## hydroxylated (-111) face of monoclinic-phase HfO2 bearing 2.3 terminal and 2.3 bridging OH groups per square nanometer, surface O atom (bonded to 2 Hf, and to B of the adsorbate; 0.6 Å below the adsorbate-free surface's top heavy atom) beside intact adsorbed BCl3, coverage 0.76 per nm²
r²SCAN+rVV10 results
remark: a bond of the surface opens
smallest bond length d(O–Hf): 2.13 angstrom
maximum O–Hf bond length: 2.22 angstrom
substrate–adsorbate bond distance d(O–B): 1.38 angstrom